At the HSEsol level, an ordered Cd0.5Hg0.5S(10-10) slab (R-3m) (d_slab = 7.1 Å) shows an E_vac − E_CBM of 4.50 eV.

According to r2SCAN, V3Ir2 (Fmmm) has a calculated energy band gap of 0.00 eV.